Calculated properties

ωB97X-D3(BJ) run on gaseous SFBr⁻, doublet, anion of: bromofluorosulfur finished: d(S–F) = 1.731 Å, d(S–Br) = 2.569 Å, bond angle ∠(Br–S–F) = 154 degrees
ωB97X-D3(BJ) run on gaseous SF3⁺, singlet, cation of: sulfur trifluoride finished: center-to-ligand S-F separation = 1.506 Å, F–S–F angle = 100 degrees
ωB97X-D3(BJ) run on gaseous SF5Cl, name: chloropentafluorosulfur finished: center-to-ligand S-F separation = 1.579 Å, d(S–Cl) = 2.050 Å, narrowest Cl–S–F angle = 91 degrees, maximum bond angle θ(Cl-S-F) = 180 degrees, minimum F-S-F angle = 89 degrees, θ_max(F–S–F) = 179 degrees